Simulation summary

PBEsol run on molybdenum diphosphide (C2/m, monoclinic) finished: average distance from the Mo site to its 11 nearest neighbors = 2.659 Å